[r2SCAN+rVV10] RbKPtSe2 [Imm2, #44]: electric field gradient Vzz at Rb = 3.73 ×10²¹ V/m², ηQ(Rb) = 0.63, Rb quadrupolar coupling constant CQ (absolute value) = 12.1 MHz, highest zero-field quadrupole resonance frequency of the Rb nuclei = 6.41 MHz, electric field gradient Vzz at K = 1.21 ×10²¹ V/m², ηQ(K) = 1